Computed values

[transition-state theory on optB88-vdW//r2SCAN+rVV10] a-HfO2 with a surface OH coverage of 6.7 per nm², HfCl4 adsorbed on a full inhibitor layer of acetic acid (bound by AcOH + OH* → C2H3O2* + H2O; 6.7 per nm²), less one molecule per cell,, 1.19 nm² cell (remark: not checked against measurements; one patch of a glass that a learned potential made; with estimated vibrations): activation energy of non-dissociative desorption at 250 °C (Arrhenius) = 1.64 eV, base-10 logarithm of the rate constant for desorption of the intact molecule in s⁻¹ at 150 °C = -1.3, base-10 logarithm of the rate constant for desorption of the intact molecule in s⁻¹ at 250 °C = 2.4, base-10 logarithm of the rate constant for desorption of the intact molecule in s⁻¹ at 350 °C = 4.9
[transition-state theory on r2SCAN+rVV10] Cu2O(100) with 5.6 bridging OH/nm² (model of native copper oxide), H2O adsorbed on a full inhibitor layer of acetic acid (bound by AcOH + OH* → C2H3O2* + H2O; 5.6 per nm²), 1.43 nm² cell (remark: this method missed its lab check on layers' densities and losses; the reference surface relaxed to a lower form): activation energy of non-dissociative desorption at 250 °C (Arrhenius) = 0.39 eV, lg(A/s⁻¹) for desorption of the undissociated molecule, T = 250 °C = 16.6, base-10 logarithm of the rate constant for desorption of the intact molecule in s⁻¹ at 150 °C = 12.0, base-10 logarithm of the rate constant for desorption of the intact molecule in s⁻¹ at 250 °C = 12.9
[transition-state theory on optB88-vdW//r2SCAN+rVV10] a-TiO2 with a surface OH coverage of 4.1 per nm², MoO2Cl2 adsorbed on a full inhibitor layer of trimethoxy(propyl)silane (bound by Si(nPr)(OMe)3 + H* → SiC5H13O2* + CH4O; 2.0 per nm²), 1.46 nm² cell (remark: not checked against measurements; one patch of a glass that a learned potential made; with estimated vibrations): activation energy of non-dissociative desorption at 400 °C (Arrhenius) = 1.41 eV, base-10 logarithm of the rate constant for desorption of the intact molecule in s⁻¹ at 250 °C = 4.3, base-10 logarithm of the rate constant for desorption of the intact molecule in s⁻¹ at 400 °C = 7.3, base-10 logarithm of the rate constant for desorption of the intact molecule in s⁻¹ at 550 °C = 9.2
[transition-state theory on r2SCAN+rVV10] clean Mo(110), (diethylamino)trimethylsilane adsorbed, 1.12 nm² cell: activation energy of non-dissociative desorption at 250 °C (Arrhenius) = 1.16 eV, lg(A/s⁻¹) for desorption of the undissociated molecule, T = 250 °C = 19.0, base-10 logarithm of the rate constant for desorption of the intact molecule in s⁻¹ at 150 °C = 5.2, base-10 logarithm of the rate constant for desorption of the intact molecule in s⁻¹ at 250 °C = 7.9, base-10 logarithm of the rate constant for desorption of the intact molecule in s⁻¹ at 350 °C = 9.6, base-10 logarithm of the rate constant for desorption of the intact molecule in s⁻¹ at 450 °C = 10.9
[transition-state theory on r2SCAN+rVV10] amorphous SiO2 with 4.1 OH per nm², HfI4 adsorbed on a full inhibitor layer of butylphosphonic acid (bound by BuPO3H2 + OH* → PC4H10O3* + H2O; 3.4 per nm²), less one molecule per cell,, 1.45 nm² cell (remark: not checked against measurements; one patch of a glass that a learned potential made; the slab has a lower form; with estimated vibrations): activation energy of non-dissociative desorption at 250 °C (Arrhenius) = 2.21 eV, lg(A/s⁻¹) for desorption of the undissociated molecule, T = 250 °C = 17.9, base-10 logarithm of the rate constant for desorption of the intact molecule in s⁻¹ at 150 °C = -8.4, base-10 logarithm of the rate constant for desorption of the intact molecule in s⁻¹ at 250 °C = -3.4, base-10 logarithm of the rate constant for desorption of the intact molecule in s⁻¹ at 350 °C = 0.0
[transition-state theory on ωB97M-V//r2SCAN+rVV10] amorphous Al2O3 with 7.2 F per nm², (dimethylamino)trimethylsilane adsorbed, 1.11 nm² cell (remark: not checked against measurements; one patch of a glass that a learned potential made; the slab has a lower form): activation energy of non-dissociative desorption at 250 °C (Arrhenius) = 1.84 eV, base-10 logarithm of the rate constant for desorption of the intact molecule in s⁻¹ at 150 °C = -2.1, base-10 logarithm of the rate constant for desorption of the intact molecule in s⁻¹ at 250 °C = 2.1, base-10 logarithm of the rate constant for desorption of the intact molecule in s⁻¹ at 350 °C = 4.9, base-10 logarithm of the rate constant for desorption of the intact molecule in s⁻¹ at 450 °C = 6.9
[transition-state theory on rev-vdW-DF2//r2SCAN+rVV10] bare W(110), NH3 adsorbed on a full inhibitor layer of acetic acid (bound by AcOH → C2H3O2* + ½ H2; 7.4 per nm²), 1.48 nm² cell (remark: r2SCAN+rVV10 missed its lab check on layers' densities and losses): activation energy of non-dissociative desorption at 250 °C (Arrhenius) = 0.05 eV, base-10 logarithm of the rate constant for desorption of the intact molecule in s⁻¹ at 150 °C = 12.8, base-10 logarithm of the rate constant for desorption of the intact molecule in s⁻¹ at 250 °C = 12.9, base-10 logarithm of the rate constant for desorption of the intact molecule in s⁻¹ at 350 °C = 13.0, base-10 logarithm of the rate constant for desorption of the intact molecule in s⁻¹ at 450 °C = 13.0
[transition-state theory on rev-vdW-DF2//r2SCAN+rVV10] a-Si3N4 slab terminated by NH2 (4.3 nm⁻²) and NH (4.3 nm⁻²), HfCl4 adsorbed on a full inhibitor layer of 2,2,6,6-tetramethyl-3,5-heptanedione (enol) (bound by Hthd + NH2* → C11H19O2* + NH3; 1.7 per nm²), less one molecule per cell,, 1.16 nm² cell (remark: not checked against measurements; one patch of a glass that a learned potential made; the reference layer relaxed to a lower form; the slab has a lower form; with estimated vibrations): activation energy of non-dissociative desorption at 250 °C (Arrhenius) = 1.67 eV, base-10 logarithm of the rate constant for desorption of the intact molecule in s⁻¹ at 150 °C = -1.8, base-10 logarithm of the rate constant for desorption of the intact molecule in s⁻¹ at 250 °C = 2.0, base-10 logarithm of the rate constant for desorption of the intact molecule in s⁻¹ at 350 °C = 4.5
[transition-state theory on rev-vdW-DF2//r2SCAN+rVV10] clean Cu(111), SiH3(NSi2H6) adsorbed, 0.88 nm² cell (remark: this method missed its lab check on desorption): activation energy of non-dissociative desorption at 250 °C (Arrhenius) = 0.64 eV, base-10 logarithm of the rate constant for desorption of the intact molecule in s⁻¹ at 150 °C = 11.5, base-10 logarithm of the rate constant for desorption of the intact molecule in s⁻¹ at 250 °C = 13.0
[transition-state theory on r2SCAN+rVV10] amorphous Ta2O5 with 4.7 OH per nm², HfCl4 adsorbed on a full inhibitor layer of acetic acid (bound by AcOH + OH* → C2H3O2* + H2O; 3.9 per nm²), 1.27 nm² cell (remark: not checked against measurements; one patch of a glass that a learned potential made; the slab has a lower form; with estimated vibrations): activation energy of non-dissociative desorption at 250 °C (Arrhenius) = 1.79 eV, lg(A/s⁻¹) for desorption of the undissociated molecule, T = 250 °C = 17.1, base-10 logarithm of the rate constant for desorption of the intact molecule in s⁻¹ at 150 °C = -4.3, base-10 logarithm of the rate constant for desorption of the intact molecule in s⁻¹ at 250 °C = -0.2, base-10 logarithm of the rate constant for desorption of the intact molecule in s⁻¹ at 350 °C = 2.6
[transition-state theory on optB88-vdW//r2SCAN+rVV10] clean TiSi2(001) with the C54 structure, MoCl5 adsorbed, 1.57 nm² cell (remark: not checked against measurements; the slab has a lower form): activation energy of non-dissociative desorption at 250 °C (Arrhenius) = 6.88 eV, base-10 logarithm of the rate constant for desorption of the intact molecule in s⁻¹ at 150 °C = -62.9, base-10 logarithm of the rate constant for desorption of the intact molecule in s⁻¹ at 250 °C = -47.2, base-10 logarithm of the rate constant for desorption of the intact molecule in s⁻¹ at 350 °C = -36.6, base-10 logarithm of the rate constant for desorption of the intact molecule in s⁻¹ at 450 °C = -29.0
[transition-state theory on r2SCAN+rVV10] bare Ru(0001), ethanethiol adsorbed, 1.01 nm² cell: activation energy of non-dissociative desorption at 250 °C (Arrhenius) = 1.85 eV, lg(A/s⁻¹) for desorption of the undissociated molecule, T = 250 °C = 17.4, base-10 logarithm of the rate constant for desorption of the intact molecule in s⁻¹ at 150 °C = -4.7, base-10 logarithm of the rate constant for desorption of the intact molecule in s⁻¹ at 250 °C = -0.4, base-10 logarithm of the rate constant for desorption of the intact molecule in s⁻¹ at 350 °C = 2.4, base-10 logarithm of the rate constant for desorption of the intact molecule in s⁻¹ at 450 °C = 4.4
[transition-state theory on rev-vdW-DF2//r2SCAN+rVV10] pristine (100) surface of TiN, bis(ethylcyclopentadienyl)ruthenium adsorbed on a full inhibitor layer of methanethiol (bound by MeSH → CH3S* + ½ H2; 6.2 per nm²), 1.78 nm² cell (remark: not checked against measurements; with estimated vibrations): activation energy of non-dissociative desorption at 250 °C (Arrhenius) = 0.56 eV, base-10 logarithm of the rate constant for desorption of the intact molecule in s⁻¹ at 150 °C = 11.5, base-10 logarithm of the rate constant for desorption of the intact molecule in s⁻¹ at 250 °C = 12.8
[transition-state theory on r2SCAN+rVV10] clean Ta(110), aniline adsorbed, 1.23 nm² cell: activation energy of non-dissociative desorption at 250 °C (Arrhenius) = 3.97 eV, lg(A/s⁻¹) for desorption of the undissociated molecule, T = 250 °C = 19.5, base-10 logarithm of the rate constant for desorption of the intact molecule in s⁻¹ at 150 °C = -27.8, base-10 logarithm of the rate constant for desorption of the intact molecule in s⁻¹ at 250 °C = -18.8, base-10 logarithm of the rate constant for desorption of the intact molecule in s⁻¹ at 350 °C = -12.6, base-10 logarithm of the rate constant for desorption of the intact molecule in s⁻¹ at 450 °C = -8.2